Calculated properties

Formula  Symmetry  Case  Theory  Remark  Result
amorphous In-Zn oxide (In:Zn = 1:5)  -  Zn atom (neighbours O at 1.90, 1.96 and 2.03 Å; H at 1.66 Å; nearest metal Zn at 2.71 Å; 1.66 Å from the defect) at interstitial H (charge -1; as H on metal; nearest metals Zn at 1.7 Å, Zn at 1.9 Å, In at 2.5 Å, Zn at 2.6 Å and Zn at 2.7 Å)  r²SCAN ΔSCF  not checked against measurements; a learned potential made the glass; usually not the lowest form at this charge; without the cell's charged background, about 0.2 eV higher per unit of positive charge  core-level Zn 2p binding-energy shift (relative to its element's mean in the defect-free film) -0.36 eV
amorphous Al2O3 film on amorphous InGaZn4O7  -  Zn atom (bonded to 4 O at 1.89 to 2.07 Å and 1 Zn at 2.70 Å; 3.2 Å from the defect's centre; 4.4 Å into the amorphous InGaZn4O7 from the interface) at C on O's site with added H (charge +3; 1.8 Å into the amorphous InGaZn4O7 from the interface) in a stack  HSE06 ΔSCF  atoms' shifts narrowly missed their lab check; one small model of the interface; includes a wider rearrangement of the stack; a lower structure may be missing  core-level Zn 2p binding-energy shift (relative to the mean line inside the amorphous InGaZn4O7 without the defect) 0.94 eV
a-InGaZnO4  -  Zn atom (neighbours O at 1.93, 2.02, 2.02 and 2.03 Å; nearest metal In at 2.94 Å; 2.39 Å from the defect) at an O vacancy (charge +2; the missing O was bonded to 2 Ga and 1 Zn; nearest metals Ga at 2.3 Å, Zn at 2.4 Å, Ga at 2.4 Å, Ga at 3.1 Å and In at 3.5 Å)  r²SCAN ΔSCF  not checked against measurements; a learned potential made the glass; without the cell's charged background, about 0.2 eV higher per unit of positive charge  core-level Zn 2p binding-energy shift (relative to its element's mean in the defect-free film) 0.45 eV
wurtzite ZnO  P63mc, no. 186  S atom occupying an O lattice site, charge 0, atom: Zn with 3 O at 1.96 to 1.97 Å and 1 S at 2.24 Å, 2.2 Å from the defect  PBEsol ΔSCF on r²SCAN geometries  such values missed their lab check, which had only other elements  core-level Zn 2p binding-energy shift (relative to the perfect crystal) 0.14 eV
non-crystalline In–Ga–Zn oxide with [In]:[Ga]:[Zn] = 1:3:6  -  Zn atom (neighbours O at 1.91, 1.93, 1.99 and 2.05 Å; nearest metal Ga at 2.87 Å), defect-free, quenched sample 4  r²SCAN ΔSCF  not checked against measurements; a learned potential made the glass  core-level Zn 2p binding-energy shift (relative to its element's mean in the defect-free film) -0.37 eV
indium zinc oxide (amorphous, 1 In per 3 Zn)  -  Zn atom (neighbours O at 1.93, 1.93 and 2.03 Å; H at 1.60 Å; nearest metal Zn at 2.62 Å; 1.6 Å from the defect) at an O vacancy holding one H (charge +1; as H on metal; the missing O was bonded to 2 In and 2 Zn; nearest metals Zn at 1.8 Å, Zn at 2.3 Å, In at 2.5 Å, In at 2.6 Å and Zn at 2.8 Å)  LAK ΔSCF on r²SCAN geometries  not checked against measurements; a learned potential made the glass; without the cell's charged background, about 0.2 eV higher per unit of positive charge  core-level Zn 2p binding-energy shift (relative to its element's mean in the defect-free film) 0.20 eV
non-crystalline In–Ga–Zn oxide with [In]:[Ga]:[Zn] = 3:1:2  -  Zn atom (neighbours O at 1.90, 1.99 and 2.09 Å; H at 1.65 Å; nearest metal Zn at 2.77 Å; 1.65 Å from the defect) at an O vacancy holding one H (charge +1; as H on metal; the missing O was bonded to 1 In, 1 Ga and 2 Zn; nearest metals Zn at 2.0 Å, Zn at 2.0 Å, In at 2.5 Å, Ga at 2.9 Å and Ga at 3.2 Å)  HSE06 ΔSCF on r²SCAN geometries  not checked against measurements; a learned potential made the glass; without the cell's charged background, about 0.2 eV higher per unit of positive charge  core-level Zn 2p binding-energy shift (relative to its element's mean in the defect-free film) 0.21 eV
gallium zinc oxide (amorphous, 1 Ga per 5 Zn)  -  Zn atom (neighbours O at 1.91, 1.97, 2.00 and 2.13 Å; nearest metal Ga at 2.74 Å; 2.55 Å from the defect) at interstitial H (charge +1; as a hydroxyl; nearest metals Zn at 2.4 Å, Zn at 2.5 Å, Zn at 2.5 Å, Zn at 2.6 Å and Zn at 2.6 Å)  LAK ΔSCF on r²SCAN geometries  not checked against measurements; a learned potential made the glass; without the cell's charged background, about 0.2 eV higher per unit of positive charge  core-level Zn 2p binding-energy shift (relative to its element's mean in the defect-free film) 0.32 eV
non-crystalline In–Ga–Zn oxide with [In]:[Ga]:[Zn] = 2:1:1  -  Zn atom (neighbours O at 1.94, 2.00 and 2.09 Å; H at 1.54 Å; nearest metal Ga at 3.03 Å; 1.54 Å from the defect) at interstitial H (charge -1; as H on metal; nearest metals Zn at 1.5 Å, Ga at 2.1 Å, In at 2.6 Å, In at 3.2 Å and Ga at 3.5 Å)  r²SCAN ΔSCF  not checked against measurements; a learned potential made the glass; usually not the lowest form at this charge; without the cell's charged background, about 0.2 eV higher per unit of positive charge  core-level Zn 2p binding-energy shift (relative to its element's mean in the defect-free film) 0.06 eV
non-crystalline In–Ga–Zn oxide with [In]:[Ga]:[Zn] = 2:2:1  -  Zn atom (neighbours O at 1.91, 1.93, 1.98 and 2.08 Å; nearest metal Zn at 2.87 Å), defect-free, quenched sample 1  LAK ΔSCF on r²SCAN geometries  not checked against measurements; a learned potential made the glass  core-level Zn 2p binding-energy shift (relative to its element's mean in the defect-free film) 0.18 eV
non-crystalline In–Ga–Zn oxide with [In]:[Ga]:[Zn] = 1:2:1  -  Zn atom (with a share of the trapped electrons; neighbours O at 1.95, 1.99 and 2.07 Å; nearest metal In at 2.67 Å; 1.75 Å from the defect) at an O vacancy holding one H (charge -1; as H on metal; the missing O was bonded to 3 Ga; nearest metals In at 1.6 Å, Zn at 1.7 Å, In at 2.6 Å, Ga at 2.7 Å and Zn at 3.9 Å)  LAK ΔSCF on r²SCAN geometries  not checked against measurements; a learned potential made the glass; metals trap two of the electrons, and in HSE06 such forms are almost never as stable as charge +1; without the cell's charged background, about 0.2 eV higher per unit of positive charge  core-level Zn 2p binding-energy shift (relative to its element's mean in the defect-free film) -0.06 eV
gallium zinc oxide (amorphous, 5 Ga per 1 Zn)  -  Zn atom (neighbours O at 1.88, 1.92, 1.97 and 2.00 Å; nearest metal Ga at 3.00 Å; 2.52 Å from the defect) at interstitial H (charge +1; as a hydroxyl; nearest metals Ga at 2.5 Å, Ga at 2.5 Å, Zn at 2.5 Å, Zn at 2.5 Å and Ga at 2.6 Å)  LAK ΔSCF on r²SCAN geometries  not checked against measurements; a learned potential made the glass; includes a lasting rearrangement of the glass; without the cell's charged background, about 0.2 eV higher per unit of positive charge  core-level Zn 2p binding-energy shift (relative to its element's mean in the defect-free film) -0.57 eV
amorphous In-Zn oxide (In:Zn = 2:1)  -  Zn atom (neighbours O at 2.04, 2.04, 2.07 and 2.20 Å; H at 1.72 Å; nearest metal Zn at 2.86 Å; 1.72 Å from the defect) at an O vacancy holding two H (charge +2; as one H on metal and a hydroxyl; the missing O was bonded to 2 In and 2 Zn; nearest metals In at 2.0 Å, Zn at 2.1 Å, In at 2.7 Å, Zn at 3.3 Å and Zn at 3.4 Å)  r²SCAN ΔSCF  not checked against measurements; a learned potential made the glass; without the cell's charged background, about 0.2 eV higher per unit of positive charge  core-level Zn 2p binding-energy shift (relative to its element's mean in the defect-free film) 0.00 eV
non-crystalline In–Ga–Zn oxide with [In]:[Ga]:[Zn] = 1:1:4  -  Zn atom (with a share of the trapped electrons; neighbours O at 2.03, 2.03 and 2.04 Å; nearest metal Zn at 2.67 Å; 1.66 Å from the defect) at an O vacancy holding one H (charge -1; as H on metal; the missing O was bonded to 1 Ga and 2 Zn; nearest metals Zn at 1.6 Å, Zn at 1.7 Å, Zn at 2.1 Å, Zn at 2.2 Å and Zn at 3.3 Å)  HSE06 ΔSCF on r²SCAN geometries  not checked against measurements; a learned potential made the glass; it may ionize in a larger cell; metals trap two of the electrons, and in HSE06 such forms are almost never as stable as charge +1; includes a lasting rearrangement of the glass; without the cell's charged background, about 0.2 eV higher per unit of positive charge  core-level Zn 2p binding-energy shift (relative to its element's mean in the defect-free film) -0.09 eV
gallium zinc oxide (amorphous, 2 Ga per 1 Zn)  -  Zn atom (neighbours O at 1.91, 1.92, 2.01 and 2.04 Å; nearest metal Zn at 2.73 Å; 3.79 Å from the defect) at interstitial H (charge +1; as a hydroxyl; nearest metals Ga at 2.4 Å, Ga at 2.5 Å, Zn at 2.8 Å, Zn at 2.9 Å and Zn at 3.3 Å)  LAK ΔSCF on r²SCAN geometries  not checked against measurements; a learned potential made the glass; includes a lasting rearrangement of the glass; without the cell's charged background, about 0.2 eV higher per unit of positive charge  core-level Zn 2p binding-energy shift (relative to its element's mean in the defect-free film) -0.11 eV
amorphous SiO2 on amorphous InGaZnO4  -  Zn atom (bonded to 4 O at 1.95 to 2.09 Å; 6.3 Å into the amorphous InGaZnO4 from the interface) in a stack  PBEsol ΔSCF on HSE06 geometries  atoms' shifts narrowly missed their lab check; one small model of the interface  core-level Zn 2p binding-energy shift (relative to the mean line inside the amorphous InGaZnO4) 0.17 eV; initial-state part of the Zn 2p shift (relative to the mean line inside the amorphous InGaZnO4) 0.12 eV; final-state (screening) part of the Zn 2p shift (relative to the mean line inside the amorphous InGaZnO4) 0.05 eV
non-crystalline In–Ga–Zn oxide with [In]:[Ga]:[Zn] = 5:1:3  -  Zn atom (neighbours O at 1.97, 2.04, 2.06 and 2.25 Å; H at 1.66 Å; nearest metal Zn at 2.98 Å; 1.66 Å from the defect) at interstitial H (charge -1; as H on metal; nearest metals Zn at 1.7 Å, Ga at 1.7 Å, Zn at 2.8 Å, Zn at 2.9 Å and Ga at 3.1 Å)  r²SCAN ΔSCF  not checked against measurements; a learned potential made the glass; usually not the lowest form at this charge; includes a lasting rearrangement of the glass; without the cell's charged background, about 0.2 eV higher per unit of positive charge  core-level Zn 2p binding-energy shift (relative to its element's mean in the defect-free film) -0.16 eV
amorphous In-Ga-Zn oxide (In:Ga:Zn = 10:1:1)  -  Zn atom (neighbours O at 1.96, 2.04, 2.07, 2.07 and 2.39 Å; nearest metal In at 2.97 Å; 2.18 Å from the defect) at interstitial H (charge +1; as a hydroxyl; nearest metals Zn at 2.2 Å, In at 2.5 Å, In at 2.6 Å, In at 2.7 Å and In at 2.9 Å)  LAK ΔSCF on r²SCAN geometries  not checked against measurements; a learned potential made the glass; without the cell's charged background, about 0.2 eV higher per unit of positive charge  core-level Zn 2p binding-energy shift (relative to its element's mean in the defect-free film) 0.17 eV
amorphous In-Ga-Zn oxide (In:Ga:Zn = 4:2:3)  -  Zn atom (with a share of the trapped electrons; neighbours O at 1.96, 1.96 and 2.05 Å; nearest metal In at 2.74 Å; 2.91 Å from the defect) at interstitial H (charge -1; as a hydroxyl; nearest metals Zn at 2.3 Å, Ga at 2.5 Å, Zn at 2.6 Å, In at 2.8 Å and Zn at 2.9 Å)  LAK ΔSCF on r²SCAN geometries  not checked against measurements; a learned potential made the glass; it may ionize in a larger cell; metals trap two of the electrons, and in HSE06 such forms are almost never as stable as charge +1; includes a lasting rearrangement of the glass; without the cell's charged background, about 0.2 eV higher per unit of positive charge  core-level Zn 2p binding-energy shift (relative to its element's mean in the defect-free film) -0.48 eV
gallium zinc oxide (amorphous, 1 Ga per 1 Zn)  -  Zn atom (neighbours O at 1.96, 2.04 and 2.35 Å; H at 1.60 Å; nearest metal Ga at 2.64 Å; 1.6 Å from the defect) at an O vacancy holding one H (charge -1; as H on metal; the missing O was bonded to 1 Ga and 3 Zn; nearest metals Ga at 1.5 Å, Zn at 1.7 Å, Zn at 1.8 Å, Zn at 2.0 Å and Ga at 3.3 Å)  r²SCAN ΔSCF  not checked against measurements; a learned potential made the glass; metals trap two of the electrons, and in HSE06 such forms are almost never as stable as charge +1; without the cell's charged background, about 0.2 eV higher per unit of positive charge  core-level Zn 2p binding-energy shift (relative to its element's mean in the defect-free film) 0.55 eV
amorphous In-Zn oxide (In:Zn = 5:1)  -  Zn atom (neighbours O at 1.87, 1.95, 2.01 and 2.08 Å; nearest metal In at 2.97 Å), defect-free, quenched sample 2  r²SCAN ΔSCF  not checked against measurements; a learned potential made the glass  core-level Zn 2p binding-energy shift (relative to its element's mean in the defect-free film) -0.31 eV
amorphous In-Zn oxide (In:Zn = 1:2)  -  Zn atom (neighbours O at 1.86, 1.94, 1.98 and 2.23 Å; nearest metal Zn at 2.79 Å; 2.59 Å from the defect) at interstitial H (charge +1; as a hydroxyl; nearest metals Zn at 2.4 Å, Zn at 2.6 Å, Zn at 2.6 Å, In at 2.7 Å and Zn at 2.8 Å)  HSE06 ΔSCF on r²SCAN geometries  not checked against measurements; a learned potential made the glass; without the cell's charged background, about 0.2 eV higher per unit of positive charge  core-level Zn 2p binding-energy shift (relative to its element's mean in the defect-free film) 0.55 eV
non-crystalline In–Ga–Zn oxide with [In]:[Ga]:[Zn] = 1:1:2  -  Zn atom (neighbours O at 1.92, 1.94, 2.00 and 2.05 Å; nearest metal Zn at 2.90 Å), defect-free, quenched sample 6  HSE06 ΔSCF on r²SCAN geometries  not checked against measurements; a learned potential made the glass  core-level Zn 2p binding-energy shift (relative to its element's mean in the defect-free film) 0.11 eV
non-crystalline In–Ga–Zn oxide with [In]:[Ga]:[Zn] = 2:1:2  -  Zn atom (neighbours O at 1.92, 1.92, 2.02 and 2.09 Å; nearest metal Zn at 2.98 Å; 2.65 Å from the defect) at interstitial H (charge +1; as a hydroxyl; nearest metals In at 2.6 Å, Zn at 2.7 Å, In at 2.7 Å, In at 2.7 Å and In at 2.8 Å)  HSE06 ΔSCF on r²SCAN geometries  not checked against measurements; a learned potential made the glass; without the cell's charged background, about 0.2 eV higher per unit of positive charge  core-level Zn 2p binding-energy shift (relative to its element's mean in the defect-free film) 0.18 eV
non-crystalline In–Ga–Zn oxide with [In]:[Ga]:[Zn] = 5:1:6  -  Zn atom (with a share of the trapped electrons; neighbours O at 1.99, 2.00 and 2.01 Å; nearest metal Ga at 2.54 Å; 1.72 Å from the defect) at an O vacancy (charge 0; the missing O was bonded to 1 In, 1 Ga and 1 Zn; nearest metals Ga at 1.5 Å, Zn at 1.7 Å, In at 2.4 Å, Zn at 3.2 Å and In at 3.7 Å)  r²SCAN ΔSCF  not checked against measurements; a learned potential made the glass  core-level Zn 2p binding-energy shift (relative to its element's mean in the defect-free film) -0.20 eV